A surface O atom (bonded to Ga, and to Al of the adsorbate; 0.1 Å below the adsorbate-free surface's top heavy atom) beside the adsorbed product of the step O-H* + AlMe3 → O-AlMe2* + CH4 on GaAs(110) with one OH adsorbed at each top-layer Ga site and one H at each top-layer As site (adsorbed at an areal density of 0.74/nm²) was studied in r2SCAN ΔSCF on r2SCAN+rVV10 geometries (remark: its lab check passed, but had no case like this; the surface is metastable, as it has a lower form; the product may have lower forms), where its O 1s core ionization energy (relative to the vacuum level of the surface with no adsorbate, calibrated using one experimental peak) equals 533.88 eV. Ga at the Al site near the Al<sub>0.25</sub>Ga<sub>0.75</sub>N(0001) interface with Al<sub>2</sub>O<sub>3</sub> on top (0.9 Å inside the a-Al<sub>2</sub>O<sub>3</sub> layer, measured from interface 2 with the N-face (000-1) of Al<sub>0.25</sub>Ga<sub>0.75</sub>N, site bonded to 1 N atoms and 3 O atoms) was studied in HISS (remark: one site in one model; one charge is only metastable; the glass itself may hold the carrier; the same calculation in HSE06 missed its lab check), where its Fermi level position above the Al<sub>0.25</sub>Ga<sub>0.75</sub>N VBM where the stable charge state changes between +1 and 0 equals -0.08 eV. A Zn atom (bonded to 4 O; to 5 O without the defect; 3.47 Å from the defect) at an O vacancy holding one H (charge -1; as H on metal; the missing O was bonded to 1 In and 2 Ga; nearest metals Ga at 1.8 Å, In at 2.4 Å, Ga at 2.8 Å, In at 3.4 Å and Ga at 3.5 Å) in amorphous In-Ga-Zn oxide (In:Ga:Zn = 3:2:1) was studied in HSE06 on r2SCAN geometries (remark: such values missed their lab check; a learned potential made the glass; it may ionize in a larger cell; metals trap two of the electrons, and in HSE06 such forms are almost never as stable as charge +1), where its ⁶⁷Zn NQCC (C_Q) equals -27.6 MHz. Within r²SCAN, a Ga atom (bonded to 4 O and 1 H; to 4 O without the defect; 1.94 Å from the defect) at an O vacancy with one H 2.6 Å away (charge -1; as H on metal; the missing O was bonded to 3 In; the metals nearest to the vacant site are In at 1.5 Å, In at 2.0 Å, In at 2.3 Å, Ga at 3.1 Å and Zn at 3.2 Å) in amorphous In-Ga-Zn oxide (In:Ga:Zn = 2:3:1) (remark: not checked against measurements; a learned potential made the glass; metals trap two of the electrons, and in HSE06 such forms are almost never as stable as charge +1; without the cell's charged background, about 0.2 eV higher per unit of positive charge; with the core hole its sign may differ) is found to have a Ga 1s binding energy shift in the initial-state approximation, relative to the Ga mean in the pristine film of -0.22 eV and a Ga 1s binding energy shift in the initial-state approximation, relative to the same atom without the defect of -0.17 eV.